We ran PBEsol on HSE06 geometries on interstitial H (charge -1; 4.8 Å into the Al0.25Ga0.75N from the interface at the Ga face (0001) of GaN; nearest its centre are H at 0.0 Å, Al at 1.8 Å and Ga at 1.8 Å) in a stack of Al<sub>0.25</sub>Ga<sub>0.75</sub>N/GaN(0001) with the Al<sub>0.25</sub>Ga<sub>0.75</sub>N coherently strained to the substrate (remark: atoms' shifts narrowly missed their lab check; one small model of the interface; the alloy is an ordered stand-in) and found that its defect-induced Ga 2p XPS binding energy shift in the initial-state approximation, averaged over 2 atoms located 3.7 Å from the center of the defect is -0.42 eV, its change in initial-state Ga 2p binding energy caused by the defect at one atom 3.8 Å from its centre is -0.43 eV and its change in initial-state Al 2p binding energy caused by the defect at one atom 3.8 Å from its centre is -0.42 eV.
We ran PBEsol on HSE06 geometries on an O vacancy (charge +2; 1.3 Å into the amorphous SiO2 from the interface at the N face (000-1) of GaN; nearest its centre are O at 1.8 Å, Si at 2.1 Å and O at 2.2 Å) in a stack of SiO<sub>2</sub>/GaN (polar faces) (remark: atoms' shifts narrowly missed their lab check; one small model of the interface; includes a wider rearrangement of the stack) and found that its change in initial-state Ga 2p binding energy caused by the defect at one atom 3.2 Å from its centre is 0.73 eV, its change in initial-state Ga 2p binding energy caused by the defect at one atom 3.3 Å from its centre is 0.90 eV, its change in initial-state Ga 2p binding energy caused by the defect at one atom 3.4 Å from its centre is 1.75 eV, its change in initial-state O 1s binding energy caused by the defect at one atom 3.6 Å from its centre is 0.79 eV and its change in initial-state Ga 2p binding energy caused by the defect at one atom 3.6 Å from its centre is 0.91 eV.